Relaxed structures from a DFT study of these cases:
- an O vacancy with added H near the interface of SiO2 on Si(001)
- an O vacancy near the interface of SiO2 on Si(001)

They can include metastable forms and reference structures, such as a clean host or a free molecule. Learned potentials proposed many of the starting structures, and made any amorphous part.

A periodic cell (H7O85Si166, charge +3), relaxed in r2SCAN:
258
Lattice="12.1738 0 0 0 12.1738 0 -0.3008 0.1299 29.8115" pbc="T T T"
O 0.962 8.34 0.005
O 5.958 6.094 0.099
Si 9.362 11.264 0.111
O 3.818 1.412 0.194
Si 2.454 8.96 0.415
Si 2.272 0.933 0.524
O 10.423 10.109 0.485
Si 4.473 5.574 0.649
Si 11.729 7.697 0.65
Si 7.114 10.586 0.623
Si 5.297 1.945 0.679
Si 11.909 3.932 0.724
Si 7.448 6.641 0.665
Si 9.562 3.305 0.885
O 9.871 0.331 0.999
Si 2.327 11.001 1.681
Si 3.514 7.36 1.837
Si 6.115 0.103 1.915
Si 1.117 2.448 1.929
Si 7.198 8.612 1.929
Si 10.907 9.455 1.932
Si 8.409 4.987 2.025
Si 12.101 5.883 1.99
Si 4.823 3.751 2.065
Si 9.661 1.415 2.21
Si 4.176 11.583 3.144
Si 5.323 8.036 3.243
Si 0.517 10.44 3.166
Si 2.916 3.155 3.305
Si 1.76 6.659 3.267
Si 9.033 9.115 3.33
Si 7.802 0.712 3.429
Si 11.584 1.801 3.438
Si 6.641 4.308 3.405
Si 10.24 5.574 3.382
Si 1.121 8.572 4.545
Si 3.539 1.24 4.561
Si 5.987 6.203 4.638
Si 4.749 9.83 4.632
Si 10.87 3.696 4.684
Si 2.361 4.931 4.719
Si 8.435 10.985 4.667
Si 12.123 12.132 4.723
Si 7.197 2.505 4.784
Si 9.645 7.364 4.755
Si 1.775 0.627 6.021
Si 5.322 1.862 6.02
Si 0.512 4.324 6.04
Si 4.195 5.555 6.034
Si 11.513 7.995 6.014
Si 2.925 9.179 5.975
Si 6.59 10.398 6.014
Si 10.254 11.58 6.044
Si 9.057 3.095 6.071
Si 7.793 6.761 6.056
Si 5.974 0.051 7.381
Si 9.653 1.252 7.393
Si 1.128 2.474 7.365
Si 4.767 3.708 7.38
Si 8.421 4.926 7.406
Si 12.09 6.157 7.38
Si 3.56 7.377 7.38
Si 7.201 8.587 7.407
Si 10.87 9.778 7.417
Si 2.349 10.982 7.39
Si 7.807 0.672 8.739
Si 11.474 1.877 8.738
Si 2.938 3.115 8.73
Si 10.261 5.546 8.739
Si 1.735 6.753 8.742
Si 6.593 4.301 8.755
Si 5.387 7.963 8.765
Si 9.036 9.173 8.774
Si 0.517 10.409 8.766
Si 4.164 11.596 8.754
Si 12.07 0.072 10.114
Si 3.545 1.285 10.074
Si 7.222 2.495 10.124
Si 10.877 3.715 10.097
Si 2.339 4.93 10.109
Si 5.993 6.122 10.132
Si 9.633 7.327 10.131
Si 1.105 8.561 10.108
Si 4.789 9.785 10.124
Si 8.418 11.028 10.101
Si 5.365 1.879 11.44
Si 2.944 9.16 11.438
Si 1.716 0.723 11.45
Si 9.057 3.14 11.477
Si 0.527 4.31 11.477
Si 4.155 5.521 11.486
Si 7.829 6.698 11.517
Si 11.455 7.94 11.483
Si 6.615 10.404 11.482
Si 10.23 11.659 11.467
Si 2.317 11.022 12.706
Si 5.999 0.08 12.813
Si 9.663 1.337 12.836
Si 4.769 3.68 12.829
Si 3.542 7.36 12.84
Si 7.226 8.556 12.819
Si 10.773 9.782 12.777
Si 1.142 2.523 12.894
Si -0.098 6.104 12.856
Si 8.456 4.895 12.95
Si 0.46 10.457 14
Si 4.097 11.628 14.085
Si 7.818 0.77 14.167
Si 11.464 1.959 14.25
Si 6.555 4.248 14.233
Si 1.73 6.702 14.208
Si 5.403 7.937 14.157
Si 8.995 9.198 14.228
Si 3.005 3.064 14.267
Si 10.323 5.541 14.329
Si 0.99 8.611 15.374
Si 4.883 9.827 15.437
Si -0.13 12.211 15.437
Si 6.018 6.134 15.519
Si 8.361 11.108 15.48
Si 3.577 1.174 15.607
Si 2.487 4.937 15.622
Si 7.107 2.447 15.696
Si 9.703 7.421 15.659
Si 10.87 3.7 15.794
Si 2.79 9.63 16.314
Si 1.762 0.218 16.782
Si 7.895 6.542 16.849
Si 6.408 10.999 16.78
Si 10.262 11.507 16.765
Si 11.36 8.613 16.906
Si 5.524 1.11 16.97
Si 8.768 3.504 17.009
Si 0.723 4.263 16.986
Si 4.345 5.475 17.011
O 2.329 10.886 17.218
O 10.722 10.031 17.338
O 8.379 5.059 17.414
H 4.798 4.199 17.645
H 11.523 5.969 17.736
O 0.301 5.79 17.836
H 10.044 0.225 17.935
O 7.508 7.535 18.087
O 1.326 0.829 18.228
O 6.692 10.146 18.158
O 1.202 3.43 18.297
O 2.418 7.59 18.369
O 11.943 8.132 18.385
O 8.755 2.7 18.466
Si 3.963 7.029 18.755
Si 0.933 7.128 18.807
O 5.097 8.206 18.885
Si 6.674 8.689 18.854
Si 1.686 2.115 19.12
Si 4.694 1.339 19.198
O 3.288 2.182 19.358
O 4.458 12.006 19.78
Si 9.023 3.034 20.002
O 5.794 2.099 20.162
O 3.738 6.428 20.238
O 10.591 3.034 20.288
O 0.836 6.592 20.281
O 7.452 8.904 20.257
O 0.836 1.982 20.494
O 8.367 4.399 20.492
H 2.295 10.94 20.567
O 6.106 5.663 20.811
O 8.264 1.744 21.001
Si 3.617 11.353 21.035
O 8.471 11.255 21.121
O 10.7 0.668 21.198
Si 11.564 2.077 21.183
Si 4.752 6.275 21.492
Si 8.033 9.713 21.535
Si 6.581 2.049 21.554
Si 7.27 4.889 21.588
Si 9.19 0.388 21.689
O 4.414 10.104 21.665
Si 0.723 6.955 21.862
O 11.427 7.567 22.081
O 3.479 0.329 22.169
O 6.735 3.487 22.236
O 5.132 7.67 22.184
O 1.905 8.013 22.189
O 9.352 9.078 22.194
O 4.146 5.182 22.492
O 6.01 0.97 22.596
O 0.889 5.554 22.641
O 6.832 9.727 22.598
O 11.678 2.692 22.652
Si 5.297 9.204 22.666
O 7.797 5.846 22.753
Si 10.416 8.279 23.114
H 1.913 8.404 23.068
Si 4.458 1.051 23.227
O 4.096 2.614 23.198
O 10.004 4.665 23.235
O 8.998 0.602 23.255
Si 3.982 4.133 23.711
Si 10.983 3.543 23.856
Si 8.959 5.727 23.884
O 9.66 7.168 24.019
O 11.276 9.218 24.118
Si 1.163 5.195 24.201
O 4.889 9.353 24.225
O 2.51 4.336 24.332
O 11.3 0.287 24.421
Si 9.847 0.964 24.613
O 4.316 0.356 24.675
O 10.053 2.559 24.727
O -0.046 4.255 24.735
O 5.103 4.408 24.84
O 1.722 11.99 24.904
O 1.228 6.6 24.986
O 4.851 6.978 25.134
O 8.388 5.204 25.281
Si 5.423 8.452 25.484
O 7.049 8.492 25.588
Si 0.243 12.163 25.558
Si 3.107 12.237 25.74
Si 11.171 9.382 25.752
O 9.062 0.441 25.882
Si 4.977 5.589 25.952
O 9.581 9.429 26.014
O -0.237 10.745 26.216
Si 1.121 7.339 26.439
O 0.343 1.31 26.523
O 11.858 8.101 26.488
O 2.254 8.493 26.471
Si 8.078 9.265 26.59
O 2.934 1.373 26.682
O 3.302 10.96 26.695
Si 7.776 5.092 26.781
O 3.666 5.28 26.81
O 6.303 5.759 26.843
O 7.46 10.752 26.784
O 4.801 8.912 26.903
O 7.495 3.551 27.151
Si 8.272 12.093 27.184
Si 3.308 9.444 27.257
Si 1.587 1.909 27.434
O 1.771 3.53 27.596
O 1.34 6.179 27.561
O 7.27 1.045 27.735
Si 2.454 5.002 27.837
O 8.775 5.871 27.785
O 8.201 8.472 27.984
O 9.324 11.725 28.349
Si 7.291 2.526 28.388
O 1.295 1.183 28.85
Si 8.749 7.168 28.799
O 2.991 9.372 28.835
H -0.162 4.309 29.128
O 5.892 2.631 29.214
H 6.029 10.499 29.189
O 8.561 2.809 29.337
O 3.114 5.177 29.303
O 10.273 7.449 29.33

A periodic cell (H7O85Si166, charge +3), relaxed in r2SCAN:
258
Lattice="12.1738 0 0 0 12.1738 0 -0.3008 0.1299 29.8115" pbc="T T T"
O 0.962 8.331 0.005
O 5.967 6.076 0.094
Si 9.363 11.253 0.088
O 3.82 1.408 0.204
Si 2.457 8.959 0.381
Si 2.269 0.941 0.501
O 10.41 10.083 0.471
Si 4.478 5.56 0.612
Si 7.46 6.628 0.644
Si 11.721 7.678 0.616
Si 7.113 10.578 0.602
Si 5.306 1.945 0.657
Si 11.897 3.921 0.713
Si 9.546 3.291 0.875
O 9.883 0.306 0.996
Si 2.321 10.995 1.69
Si 3.513 7.346 1.828
Si 6.114 0.089 1.909
Si 1.103 2.444 1.937
Si 7.194 8.6 1.917
Si 10.894 9.437 1.919
Si 8.403 4.972 2.022
Si 12.094 5.87 1.996
Si 4.816 3.744 2.065
Si 9.653 1.393 2.199
Si 4.176 11.566 3.134
Si 5.322 8.01 3.231
Si 0.508 10.413 3.154
Si 2.915 3.132 3.299
Si 1.759 6.642 3.253
Si 9.028 9.086 3.321
Si 7.799 0.684 3.424
Si 11.57 1.781 3.436
Si 6.637 4.284 3.403
Si 10.233 5.549 3.383
Si 3.541 1.214 4.573
Si 5.973 6.173 4.648
Si 1.116 8.55 4.557
Si 4.744 9.803 4.632
Si 10.86 3.671 4.701
Si 2.344 4.904 4.726
Si 8.433 10.957 4.675
Si 12.111 12.108 4.724
Si 7.195 2.473 4.788
Si 9.632 7.338 4.764
Si 1.765 0.596 6.021
Si 5.322 1.831 6.027
Si 4.183 5.515 6.039
Si 11.504 7.963 6.019
Si 2.923 9.153 5.977
Si 6.583 10.362 6.013
Si 9.047 3.063 6.084
Si 0.503 4.297 6.051
Si 7.784 6.725 6.062
Si 10.248 11.551 6.052
Si 9.645 1.22 7.415
Si 1.119 2.439 7.378
Si 4.752 3.664 7.398
Si 8.404 4.892 7.424
Si 12.075 6.128 7.4
Si 3.545 7.341 7.388
Si 7.183 8.549 7.419
Si 10.864 9.746 7.43
Si 2.341 10.954 7.399
Si 5.968 12.187 7.392
Si 7.795 0.626 8.752
Si 11.47 1.841 8.756
Si 2.93 3.063 8.751
Si 6.578 4.259 8.768
Si 10.249 5.507 8.756
Si 1.729 6.711 8.755
Si 5.37 7.918 8.776
Si 9.022 9.13 8.777
Si 0.512 10.372 8.777
Si 4.151 11.563 8.762
Si 3.53 1.233 10.11
Si 7.197 2.448 10.135
Si 10.869 3.678 10.118
Si 2.332 4.883 10.123
Si 5.96 6.074 10.149
Si 9.609 7.29 10.143
Si 1.099 8.519 10.119
Si 4.759 9.745 10.128
Si 8.408 10.977 10.112
Si -0.101 12.207 10.131
Si 1.709 0.65 11.501
Si 5.348 1.84 11.467
Si 9.036 3.084 11.475
Si 0.533 4.258 11.493
Si 4.135 5.478 11.526
Si 7.797 6.656 11.524
Si 11.447 7.889 11.486
Si 2.928 9.11 11.469
Si 6.582 10.369 11.477
Si 10.228 11.596 11.467
Si 9.653 1.272 12.819
Si 7.16 8.518 12.807
Si 10.799 9.735 12.783
Si 2.3 10.943 12.774
Si 5.958 12.205 12.827
Si 1.143 2.469 12.92
Si 4.736 3.631 12.873
Si 8.421 4.839 12.936
Si -0.087 6.06 12.852
Si 3.516 7.316 12.883
Si 7.797 0.726 14.141
Si 0.465 10.309 14.107
Si 4.102 11.535 14.136
Si 11.45 1.867 14.232
Si 5.37 7.929 14.218
Si 8.966 9.148 14.155
Si 2.981 3.025 14.337
Si 6.535 4.216 14.265
Si 10.319 5.44 14.268
Si 1.699 6.682 14.271
Si 8.338 11.048 15.416
Si -0.127 12.134 15.438
Si 9.686 7.346 15.49
Si 4.737 9.761 15.547
Si 3.55 1.089 15.629
Si 5.977 6.104 15.557
Si 1.015 8.533 15.561
Si 7.093 2.385 15.697
Si 10.868 3.606 15.734
Si 2.417 4.912 15.672
Si 10.237 11.424 16.721
Si 1.751 0.095 16.829
Si 7.953 6.494 16.77
Si 2.794 9.341 16.838
Si 6.414 10.906 16.755
Si 11.226 8.446 16.925
Si 5.52 1.031 16.959
Si 8.79 3.444 16.961
Si 0.599 4.297 17.023
Si 4.261 5.559 17.055
O 10.68 9.94 17.243
O 8.389 5 17.327
O 2.293 10.81 17.34
O 0.044 5.636 17.743
H 4.704 4.326 17.774
H 9.989 0.123 17.901
O 7.822 7.556 18
O 6.889 10.134 18.134
O 1.285 0.768 18.24
O 1.154 3.359 18.239
O 3.027 8.417 18.177
O 8.8 2.688 18.448
O 11.362 7.899 18.45
Si 4.107 7.301 18.677
Si 6.995 8.672 18.823
Si 11.663 6.428 19.041
O 5.495 8.1 18.974
Si 1.652 2.085 19.081
Si 4.676 1.312 19.175
O 3.261 2.135 19.319
H 10.437 5.818 19.56
O 4.459 11.985 19.794
Si 9.012 3.081 19.977
O 5.77 2.096 20.131
O 3.689 6.69 20.13
O 0.631 6.509 20.175
O 7.802 8.887 20.206
O 10.566 3.104 20.334
O 8.283 4.427 20.418
O 0.821 1.998 20.478
H 2.224 11.024 20.546
O 6.024 5.706 20.756
O 8.243 1.799 20.997
Si 3.564 11.371 21.023
O 8.477 11.319 21.108
O 10.687 0.722 21.194
Si 11.56 2.122 21.176
Si 4.658 6.353 21.386
Si 6.554 2.094 21.523
Si 7.201 4.94 21.519
H 2.16 8.635 21.46
Si 8.091 9.769 21.521
Si 9.176 0.454 21.677
Si 0.653 6.984 21.719
O 4.243 10.05 21.658
O 11.397 7.698 22
O 1.901 7.945 22.076
O 3.467 0.336 22.171
O 6.672 3.544 22.187
O 5.094 7.665 22.208
O 4.004 5.216 22.323
O 9.333 9.23 22.378
O 6.75 9.778 22.4
O 5.989 1.034 22.592
O 0.794 5.662 22.636
Si 5.247 9.217 22.613
O 11.703 2.71 22.66
O 7.78 5.885 22.678
O 4.032 2.66 23.137
Si 10.438 8.323 23.129
O 8.984 0.658 23.249
Si 4.433 1.106 23.201
O 9.958 4.638 23.172
Si 3.902 4.202 23.579
Si 10.973 3.57 23.833
Si 8.943 5.736 23.804
O 9.691 7.15 23.972
Si 1.11 5.275 24.166
O 11.321 9.194 24.17
O 4.955 9.42 24.197
O 2.453 4.398 24.253
O 11.282 0.291 24.419
Si 9.842 0.997 24.598
O 4.299 0.432 24.666
O 10.071 2.584 24.737
O -0.093 4.33 24.718
O 5.048 4.512 24.684
O 1.709 12.03 24.902
O 1.21 6.628 25.023
O 4.804 7.053 25.139
O 8.364 5.215 25.211
Si 5.429 8.508 25.459
O 7.059 8.496 25.59
Si 0.229 12.181 25.552
Si 3.097 0.111 25.722
Si 11.192 9.394 25.783
O 9.057 0.472 25.874
Si 4.938 5.62 25.862
O 9.596 9.434 26.04
O -0.237 10.774 26.241
O 0.319 1.331 26.523
Si 1.131 7.374 26.453
O 2.267 8.525 26.49
O 11.873 8.138 26.568
Si 8.086 9.274 26.583
O 2.919 1.413 26.681
Si 7.751 5.098 26.702
O 3.291 11.016 26.697
O 3.654 5.255 26.751
O 6.268 5.734 26.763
O 7.465 10.761 26.779
O 4.82 8.992 26.884
O 7.5 3.558 27.123
Si 3.319 9.494 27.236
Si 8.275 12.104 27.164
Si 1.564 1.938 27.413
O 1.737 3.556 27.596
O 1.369 6.222 27.592
O 7.267 1.046 27.736
O 8.737 5.887 27.724
Si 2.457 5.016 27.796
O 8.196 8.493 27.996
O 9.325 11.734 28.338
Si 7.291 2.537 28.355
O 1.287 1.213 28.844
Si 8.739 7.161 28.756
O 3.005 9.409 28.83
H -0.161 4.291 29.121
O 5.895 2.64 29.201
H 6.021 10.488 29.174
O 8.555 2.816 29.321
O 3.145 5.159 29.264
O 10.267 7.416 29.309

A periodic cell (H7O85Si166, charge +1), relaxed in r2SCAN:
258
Lattice="12.1738 0 0 0 12.1738 0 -0.3008 0.1299 29.8115" pbc="T T T"
O 5.986 6.07 0.1
Si 9.365 11.252 0.102
O 3.818 1.385 0.211
Si 2.478 8.953 0.396
Si 2.265 0.928 0.532
O 10.42 10.089 0.473
Si 4.495 5.556 0.633
Si 11.744 7.68 0.627
Si 7.121 10.564 0.624
Si 5.296 1.917 0.699
Si 11.915 3.909 0.731
Si 7.473 6.619 0.67
Si 9.567 3.284 0.888
O 9.881 0.305 1.008
Si 2.327 10.983 1.675
Si 3.528 7.34 1.821
Si 6.118 0.074 1.925
Si 1.119 2.432 1.949
Si 7.211 8.588 1.932
Si 10.914 9.432 1.916
Si 8.421 4.963 2.034
Si 12.109 5.869 1.982
Si 4.825 3.735 2.065
Si 9.664 1.393 2.214
Si 4.176 11.555 3.144
Si 5.332 8.004 3.242
Si 0.519 10.414 3.161
Si 2.924 3.136 3.314
Si 1.773 6.638 3.257
Si 9.048 9.087 3.329
Si 7.809 0.682 3.434
Si 11.584 1.778 3.448
Si 6.647 4.279 3.408
Si 10.255 5.55 3.387
Si 1.126 8.544 4.542
Si 3.547 1.214 4.561
Si 5.993 6.17 4.644
Si 4.751 9.796 4.629
Si 10.879 3.672 4.696
Si 2.366 4.912 4.723
Si 8.444 10.953 4.671
Si -0.049 12.104 4.723
Si 7.205 2.475 4.788
Si 9.653 7.336 4.762
Si 1.78 0.602 6.018
Si 5.332 1.824 6.022
Si 4.202 5.518 6.044
Si 11.524 7.962 6.022
Si 2.929 9.147 5.976
Si 6.593 10.358 6.011
Si 10.261 11.548 6.05
Si 9.064 3.063 6.08
Si 0.524 4.298 6.05
Si 7.8 6.725 6.062
Si 9.664 1.218 7.403
Si 1.144 2.445 7.373
Si 4.772 3.662 7.387
Si 8.424 4.89 7.418
Si -0.075 6.125 7.397
Si 3.562 7.343 7.384
Si 7.197 8.547 7.411
Si 10.877 9.746 7.422
Si 2.354 10.958 7.383
Si 5.981 12.182 7.38
Si 7.814 0.622 8.738
Si 11.493 1.845 8.745
Si 2.957 3.058 8.754
Si 6.593 4.257 8.763
Si 10.266 5.507 8.753
Si 1.751 6.708 8.758
Si 5.38 7.93 8.776
Si 9.035 9.13 8.77
Si 0.53 10.382 8.762
Si 4.166 11.563 8.754
Si 3.558 1.224 10.116
Si 7.213 2.439 10.121
Si 10.89 3.675 10.111
Si 2.368 4.877 10.126
Si 5.973 6.078 10.137
Si 9.627 7.291 10.136
Si 1.122 8.535 10.099
Si 4.772 9.758 10.127
Si 8.424 10.977 10.103
Si -0.077 12.216 10.122
Si 10.253 11.605 11.448
Si 1.738 0.632 11.506
Si 5.382 1.833 11.48
Si 9.049 3.071 11.461
Si 0.562 4.243 11.484
Si 4.163 5.478 11.539
Si 7.801 6.666 11.506
Si 11.473 7.909 11.454
Si 2.94 9.122 11.462
Si 6.596 10.393 11.473
Si 9.66 1.261 12.819
Si -0.035 6.083 12.801
Si 7.158 8.535 12.786
Si 10.832 9.751 12.765
Si 2.318 10.93 12.807
Si 1.173 2.45 12.92
Si 4.784 3.627 12.89
Si 8.42 4.833 12.897
Si 3.531 7.334 12.874
Si 5.998 12.214 12.866
Si 10.345 5.449 14.135
Si 8.967 9.213 14.086
Si 0.475 10.28 14.137
Si 7.84 0.739 14.21
Si 11.474 1.817 14.214
Si 5.366 7.967 14.201
Si 4.131 11.546 14.155
Si 3.017 3.01 14.336
Si 6.578 4.211 14.302
Si 1.727 6.674 14.26
Si 9.655 7.351 15.315
Si 5.963 6.139 15.526
Si 8.367 11.037 15.479
Si -0.125 12.091 15.483
Si 10.908 3.647 15.586
Si 1.067 8.493 15.617
Si 4.762 9.781 15.581
Si 3.582 1.093 15.655
Si 2.466 4.907 15.659
Si 7.164 2.405 15.801
Si 7.94 6.609 16.648
Si 1.767 0.104 16.842
Si 11.171 8.33 16.771
Si 6.426 10.934 16.812
Si 10.276 11.314 16.802
Si 8.93 3.588 16.913
Si 0.599 4.309 16.916
Si 2.834 9.364 16.879
Si 5.535 1.058 17.023
Si 4.291 5.57 17.057
O 8.433 5.142 17.204
O 10.692 9.786 17.332
O 2.297 10.821 17.383
O 0.018 5.709 17.588
H 4.763 4.346 17.773
O 7.915 7.689 17.887
H 10.049 12.139 18.017
O 1.246 0.814 18.214
O 1.01 3.41 18.224
O 3.107 8.446 18.221
O 6.88 10.187 18.224
O 10.877 7.569 18.415
O 9.373 3.202 18.451
Si 4.179 7.309 18.682
Si 7.066 8.698 18.828
H 10.258 8.107 18.937
Si 11.366 5.981 18.951
O 5.597 8.051 18.983
Si 1.585 2.14 19.057
Si 4.603 1.372 19.215
O 3.199 2.233 19.221
Si 9.814 4.292 19.586
O 4.312 12.046 19.804
O 5.615 2.169 20.201
O 0.192 6.253 20.165
O 3.747 6.725 20.156
O 7.955 8.82 20.182
O 8.545 4.899 20.369
O 0.816 2.037 20.476
O 10.81 3.506 20.56
H 2.111 11.079 20.623
O 6.126 5.757 20.772
O 8.001 1.408 20.998
H 2.389 7.796 20.984
O 10.617 0.933 21.111
O 8.838 11.13 21.138
Si 3.458 11.424 21.067
Si 11.569 2.248 21.216
Si 4.764 6.374 21.398
Si 6.602 2.052 21.479
Si 7.37 5.005 21.476
O 1.631 8.024 21.538
Si 8.155 9.721 21.533
Si 9.151 0.461 21.629
Si 0.453 6.934 21.62
O 4.176 10.106 21.675
O 6.908 3.55 22.008
O 11.265 7.697 22.023
O 3.404 0.389 22.214
O 5.115 7.729 22.188
O 6.706 9.896 22.203
O 4.065 5.259 22.321
O 0.75 5.713 22.63
O 9.137 9.017 22.584
Si 5.247 9.297 22.563
O 5.915 1.157 22.651
O 11.799 2.665 22.758
O 7.822 5.894 22.753
O 9.051 0.604 23.238
Si 4.385 1.179 23.221
O 3.922 2.72 23.174
O 9.97 4.571 23.216
Si 10.379 8.251 23.253
Si 3.897 4.264 23.589
Si 11.013 3.528 23.885
Si 8.968 5.66 23.877
O 9.785 7.028 24.138
Si 1.077 5.349 24.169
O 11.297 9.17 24.219
O 5.038 9.463 24.165
O 2.461 4.549 24.253
O 11.311 0.252 24.444
Si 9.863 0.953 24.589
O 4.283 0.484 24.687
O -0.081 4.367 24.746
O 5.057 4.537 24.688
O 10.121 2.537 24.789
O 1.724 12.023 24.945
O 1.152 6.713 25.01
O 4.821 7.081 25.107
O 8.364 5.12 25.261
Si 5.461 8.531 25.432
O 7.086 8.502 25.589
Si 0.244 12.183 25.588
Si 3.111 0.13 25.755
Si 11.194 9.406 25.835
O 9.064 0.432 25.867
Si 4.951 5.657 25.858
O 9.601 9.451 26.09
O -0.221 10.777 26.286
O 0.331 1.344 26.544
Si 1.132 7.405 26.472
O 2.279 8.546 26.491
O 11.878 8.163 26.633
Si 8.086 9.275 26.616
O 2.927 1.421 26.724
Si 7.74 5.091 26.747
O 3.669 5.293 26.749
O 3.326 11.029 26.721
O 6.279 5.783 26.756
O 7.456 10.757 26.809
O 4.837 9.002 26.854
O 7.437 3.573 27.186
Si 3.342 9.501 27.246
Si 8.281 12.101 27.169
Si 1.57 1.95 27.447
O 1.757 3.572 27.598
O 1.384 6.229 27.576
O 7.277 1.049 27.731
O 8.74 5.884 27.749
Si 2.479 5.03 27.801
O 8.185 8.479 28.015
O 9.326 11.736 28.349
Si 7.284 2.522 28.397
Si 8.75 7.158 28.787
O 3.037 9.392 28.835
O 1.278 1.23 28.871
H -0.154 4.276 29.134
O 5.895 2.603 29.242
H 6.029 10.474 29.196
O 8.565 2.8 29.336
O 3.167 5.171 29.262
O 10.281 7.423 29.315
O 0.683 8.456 29.806
